Simulation summary

At the r2SCAN level, F3NaRbTl (P2_1/m, no. 11) shows an electron effective mass me* along the b direction of 0.23 m0, an electron effective mass along a of 2.3 m0 and a conduction-band effective mass normal to the (001) plane of 42 m0.
According to r2SCAN, AlGa5Sc2 (Pbam, no. 55) has a mean atoms-in-molecules (AIM) basin volume for Sc of 11.2 Å³, a mean atoms-in-molecules (AIM) basin volume for Ga of 19.4 Å³ and a mean atoms-in-molecules (AIM) basin volume for Al of 15.2 Å³.